First-principles data

When NiMoSi$_2$ in No. 8 is calculated with r2SCAN, the density is 6.874 g/cm³, the mean distance to the nearest neighbour is 2.492 Å, the lattice constant a is 8.917 Å, the lattice constant b is 2.896 Å, the lattice constant c is 4.145 Å and the β of the conventional cell is 107.9 °.
When TaScN$_2$O in No. 42 is calculated with PBEsol, the formation energy is -1.82 eV per atom.
We ran PET-OMat-S (machine-learned potential) on Rb$_4$SeTe in No. 166 and found that its shear modulus (Hill average) is 5.87 GPa, its Young's modulus (Hill average) is 15.28 GPa, its elastic constant C11 is 20.08 GPa, its elastic constant C12 is 8.91 GPa, its elastic constant C13 is 9.44 GPa and its elastic constant C33 is 19.96 GPa.
We ran HSE06+D3 on As2Se3 in R-3m (+2.4% biaxial strain in the (0001) plane) and found that its calculated smallest direct gap is 0.724 eV, its energy relative to the unstrained cell is 10.39 meV/atom and its mean in-plane stress, positive in tension is 2.974 GPa. As measured, unstrained As2Se3 (phase not stated) has a smallest direct gap of 2.0 eV (single crystal, 300 K, optical absorption).
We ran r2SCAN on In$_3$NP$_2$ in No. 186 and found that its lowest optical phonon at the zone centre (negative if imaginary) is 32.96 cm⁻¹.
We ran r2SCAN on SrNi2Si2N in Fmmm and found that its calculated band gap is 0.00 eV.
When ZnHg$_3$Se$_2$Te$_2$ in No. 38 is calculated with Stillinger-Weber (force field), the lowest optical phonon at the zone centre (negative if imaginary) is 42.94 cm⁻¹.
When Cd$_5$Se$_3$Te$_2$ in No. 44 is calculated with PBEsol, the lowest optical phonon at the zone centre (negative if imaginary) is 29.89 cm⁻¹.
When Zn$_5$Hg$_3$S$_7$Se in No. 156 is calculated with PBEsol, the bulk modulus is 68 GPa.
When CuRh$_2$V in No. 40 is calculated with PBEsol, the bulk modulus is 250 GPa.
When GaAgYCa in No. 216 is calculated with PET-MAD-S 1.6 (machine-learned potential), the formation energy is -0.47 eV per atom.
We ran LDA on Au$_2$CuLa in No. 139 and found that its density of states within about 0.2 eV of the Fermi level is 0.397 states/eV per atom and its mean Fermi velocity is 6.900 10⁵ m/s.
We ran GAM on Zn$_2$SeTe in No. 156 and found that its volume is 28.1 Å³ per atom.
When GaIn$_2$P$_3$ in No. 119 (biaxially strained by -0.75% in the (001) plane) is calculated with LDA, the energy relative to the unstrained cell is 0.982 meV/atom and the mean in-plane stress, positive in tension is -0.820 GPa.
When LiLuSTe in No. 166 is calculated with PBEsol, the hole mass (harmonic mean over directions) is 0.666 m_e, the shear modulus (Hill average) is 19.70 GPa, the Young's modulus (Hill average) is 52.39 GPa, the elastic constant C11 is 73.49 GPa and the elastic constant C12 is 46.52 GPa.
We ran r2SCAN on TiAgSn in P63/mmc and found that its density of states within about 0.2 eV of the Fermi level is 0.757 states/eV per atom, its Drude plasma energy (mean over directions) is 2.564 eV, its Drude plasma energy (in the basal plane) is 1.688 eV, its Drude plasma energy (along c) is 3.745 eV, its resistivity times mean free path, ρλ (mean over directions) is 24.91 10⁻¹⁶ Ω m² and its resistivity times mean free path, ρλ (in the basal plane) is 53.08 10⁻¹⁶ Ω m².
We ran r2SCAN on HgCa$_2$F$_6$ in No. 71 and found that its formation energy is -3.37 eV per atom.
We ran PBEsol on In2TeS5 in P1 and found that its formation energy is -0.28 eV per atom.
We ran PBEsol on SrH$_2$PbO$_2$BrCl in No. 8 and found that its transverse speed of sound in a polycrystal is 1.558 km/s and its elastic Debye temperature is 197.7 K.
When InSc$_2$N$_3$ in No. 71 (at 15 GPa) is calculated with r2SCAN, the lowest optical phonon at the zone centre (negative if imaginary) is 161.0 cm⁻¹, the mean lattice thermal conductivity at 300 K is 26.70 W/(m K) and the mean lattice thermal conductivity at 300 K with a single isotope of each element is 26.74 W/(m K).
We ran HSE06 on B19 PtV (under uniaxial strain of +1.6% in the [010] direction, other dimensions fixed) (remark: without LO-TO splitting) and found that its highest zone-center phonon is 235 cm⁻¹.
We ran LDA (VWN) on W$_4$TaAl in No. 65 and found that its density of states within about 0.2 eV of the Fermi level is 0.891 states/eV per atom.
When Ga$_3$Ge in No. 225 is calculated with HSE06 (remark: doubtful: the k-mesh, or the interpolation on it, may be too coarse), the density of states within about 0.2 eV of the Fermi level is 0.492 states/eV per atom and the mean Fermi velocity is 9.374 10⁵ m/s.
We ran PBEsol on SnTiGe2Te2 in P4mm (+2.4% uniaxial strain along [001]) and found that its lattice constant a is 3.807 Å, its lattice constant c is 9.134 Å, its density is 7.112 g/cm³, its mean distance to the nearest neighbour is 2.861 Å, its shortest distance from Sn to its first shell of neighbours is 3.032 Å and its longest distance from Sn to its first shell of neighbours is 3.115 Å.
When Ag4LiI5 in R-3m is calculated with HISS+SOC, the calculated smallest direct gap is 2.554 eV.
When Ga$_4$Sb$_3$P in No. 215 is calculated with LDA (VWN), the calculated band gap is 0.00 eV.
We ran DD-r2SCANH on wurtzite BeSe in No. 186 ([1$\bar{1}$00]–[11$\bar{2}$0] shear strain: +3%) and found that its calculated band gap is 4.49 eV. When unstrained BeSe (adamantine, F-43m) is measured, the band gap is 4.3 eV (300 K).
We ran PBEsol on BiSb$_3$O$_8$ in No. 5 ((001) biaxial strain, ε$_∥$ = +3%, ε$_⊥$ = 0) and found that its static dielectric constant is 24.5.
We ran BEEF-vdW on Zr$_3$ZnO in No. 221 and found that its calculated band gap is 0.00 eV.
We ran vdW-DF3-opt2 on Pd$_3$CdMgSi in No. 160 and found that its density of states within about 0.2 eV of the Fermi level is 0.215 states/eV per atom.
When CdGaCsBr$_6$ in No. 149 (same cell size and shape as CsScCdBr$_6$) is calculated with PBEsol, the calculated smallest direct gap is 2.504 eV.
We ran LDA on MoVNbO$_8$ in No. 8 and found that its electron effective mass is 1.08 electron masses.